Computed values

Task: estimate the r²SCAN result for Al2AsBi (C222).
Answer: formation enthalpy -0.28 eV per atom

Q: What does r²SCAN give for Fe6Co4NiPd (C2/m) (remark: doubtful: it relaxed to a cell whose proportions differ from the given one's by over 8%)?
A: The formation enthalpy is -0.11 eV per atom.

Q: What does SOGGA11 give for Y2Hf2GeSi (P4mm)?
A: The formation enthalpy is -0.77 eV per atom.

Task: estimate the GGA-PBEsol result for YScO3 (Imma).
Answer: formation enthalpy -3.57 eV per atom

Task: estimate the WC result for YPd4Ag (F-43m).
Answer: formation enthalpy -0.56 eV per atom

Task: estimate the HSE result for stannite Ag2CdSnSe4 (remark: doubtful: it includes the strain energy of another functional's geometry).
Answer: formation enthalpy -0.45 eV per atom
As measured, Ag2CdSnSe4 (orthorhombic, Cmc21) has a formation enthalpy of -0.3897 eV/atom (298 K, EMF).

Task: estimate the optB86b-vdW result for Zn2As2O7 (C2/m) (remark: doubtful: it includes the strain energy of another functional's geometry).
Answer: formation enthalpy -1.41 eV per atom

Task: estimate the optB88-vdW result for MnW3B8 (Fmmm) (remark: not the ground state; doubtful: it includes the strain energy of another functional's geometry).
Answer: formation enthalpy -0.09 eV per atom

Q: What does optPBE-vdW give for SrPt2ZnIn (I-4m2)?
A: The formation enthalpy is -0.71 eV per atom.

Task: estimate the LDA result for thortveitite-type Y2Si2O7.
Answer: formation enthalpy -3.56 eV per atom

Q: What does LDA give for NaLiSeO4 (I-4) (remark: doubtful: it includes the strain energy of another functional's geometry)?
A: The formation enthalpy is -1.57 eV per atom.

Task: estimate the BEEF-vdW result for V6CN2 (P312).
Answer: formation enthalpy -0.78 eV per atom

Task: estimate the AM05 result for CaV2Ga4 (I4/mmm).
Answer: formation enthalpy -0.34 eV per atom

Q: What does GGA-PBEsol give for Sr2Fe2OS2F2 (I4/mmm)?
A: The formation enthalpy is -2.07 eV per atom.

Q: What does MACE-MPA-0 (machine-learned potential) give for TiTe2 (I4/mmm) (remark: doubtful: it includes the strain energy of another functional's geometry)?
A: The formation enthalpy is -0.28 eV per atom.
Experiment gives TiTe2 (P-3m1) a formation enthalpy of -50.9 kcal/mol.

Task: estimate the GGA-PBEsol result for SrPbC4N4S4 (C2).
Answer: formation enthalpy -0.17 eV per atom

Q: What does rMS-RPBEl give for BaAgSnSb (Cmcm) (remark: doubtful: it includes the strain energy of another functional's geometry)?
A: The formation enthalpy is -0.59 eV per atom.

Q: What does rev-vdW-DF2 give for Ta2VPt (P4/mmm)?
A: The formation enthalpy is -0.34 eV per atom.

Q: What does PET-MAD-S 1.6 (machine-learned potential) give for Sr3As2 (P-3m1) (remark: doubtful: it relaxed to a cell whose proportions differ from the given one's by over 8%)?
A: The formation enthalpy is -1.34 eV per atom.
In experiments on Sr3As2 (phase not stated), the formation enthalpy is -147.3 kcal/mol (298 K).

Task: estimate the r²SCAN result for WTiPd4 (P4/mmm).
Answer: formation enthalpy -0.27 eV per atom

Q: What does WC give for Al3In2P4Sb (P1) (remark: doubtful: it includes the strain energy of another functional's geometry)?
A: The formation enthalpy is -0.35 eV per atom.

Task: estimate the LDA result for CdHg2Zn2Te5 (R3m).
Answer: formation enthalpy -0.17 eV per atom

Task: estimate the MS0 result for Sr2SnSe3 (P-3m1).
Answer: formation enthalpy -1.57 eV per atom

Task: estimate the r²SCAN result for Ag2InAlS2Se2 (C2).
Answer: formation enthalpy -0.70 eV per atom

Q: What does LDA give for BaCu2Ni (R3m) (remark: doubtful: it includes the strain energy of another functional's geometry)?
A: The formation enthalpy is 0.02 eV per atom.

Task: estimate the PET-OMAD-S (machine-learned potential) result for NbPtGa (F-43m).
Answer: formation enthalpy -0.57 eV per atom

Task: estimate the LDA result for BGa4P4Sb (R3m).
Answer: formation enthalpy -0.11 eV per atom

Task: estimate the LDA result for Sr3ZnO4 (Cmmm) (remark: doubtful: it includes the strain energy of another functional's geometry).
Answer: formation enthalpy -2.53 eV per atom

Task: estimate the LDA result for In6Al2N5As3 (Cm) (remark: doubtful: it includes the strain energy of another functional's geometry).
Answer: formation enthalpy -0.27 eV per atom

Q: What does AM05 give for LiYSe2 (I4_1/amd)?
A: The formation enthalpy is -1.77 eV per atom.

Q: What does GGA-PBEsol give for Ba2CaB2S6 (C2/m)?
A: The formation enthalpy is -1.43 eV per atom.

Q: What does HSE give for CdV2O6 (C2/m) (remark: doubtful: it includes the strain energy of another functional's geometry)?
A: The formation enthalpy is -2.18 eV per atom.